DFT results

[DFT (r2SCAN)] strontium iron oxide (Sr₂FeO₃) in Immm, start: r²SCAN: r2SCAN mean-field band gap underlying one-shot GW = 1.17 eV
[r2SCAN] Cu5Ni3O8 in R-3m: max. atomic moment = 1.06 μ_B, Js = 0.07 T, magnitude of the spin polarization at the Fermi level = 99 %, ferromagnetic stabilization energy relative to the lowest competing magnetic order = -31 meV per magnetic atom